First-principles data

formula, case, theory, remark, "log10 of the effective defect diffusivity in cm²/s at 100 °C, Fermi level at the conduction band minimum, including trapping at charge -1", "log10 of the effective defect diffusivity in cm²/s at 200 °C, Fermi level at the conduction band minimum, including trapping at charge -1", "log10 of the effective defect diffusivity in cm²/s at 300 °C, Fermi level at the conduction band minimum, including trapping at charge -1", "log10 of the effective defect diffusivity in cm²/s at 400 °C, Fermi level at the conduction band minimum, including trapping at charge -1"
interstitial H in amorphous In2O3 (in cells of 150 atoms), mean across samples, r2SCAN + transition-state theory, "a learned potential made the glass; the activation energy is too high, to judge by measurements on In-Ga-Zn oxides", -18.5, -14.9, -12.6, -11.0